Calculated properties

According to DD-r²SCANH, YHOSe (P2_1/m) (ε_biax = -3% in the (001) plane) has a theoretical lowest direct bandgap of 4.238 eV.
At the PET-OMAD-S (machine-learned potential) level, InGa3P2Sb2 (R3m) shows a K0 of 56 GPa.